LAK on r2SCAN geometries predicts that an O atom (neighbours Ga at 1.87 Å (which has 4 O), Zn at 1.89 Å (4 O), Zn at 1.94 Å (4 O); 2.39 Å from the defect) at interstitial H (charge 0; as H on metal; nearest metals Zn at 1.8 Å, Ga at 2.2 Å, Zn at 2.4 Å, Zn at 2.6 Å and Ga at 2.7 Å) in amorphous InGaZnO4 cooled from the melt at 3 K/ps (remark: a learned potential made the glass; this form is never the stable one in HSE06) has a spin-up minus spin-down s-electron count in the atomic PAW sphere of 0.004 electrons and a p-orbital spin population in the atom's PAW sphere of 0.131 electrons.